DFT results

A surface Al atom (bonded to F and 3 O, and to C of the adsorbate; 1.5 Å below the adsorbate-free surface's top heavy atom) beside intact adsorbed GaMe3 on amorphous Al2O3 with 7.2 F per nm² (coverage 0.90 per nm²) was studied in r2SCAN+rVV10 (remark: one small patch, and a learned potential made the glass; the surface is metastable, as it has a lower form; at best metastable, as a reacted form is lower; a bond of the surface opens), where its bond length Al-F equals 1.80 Å, its shortest bond length Al-O equals 1.88 Å, its longest bond length Al-O equals 1.94 Å and its bond length Al-C (to the adsorbate) equals 2.09 Å.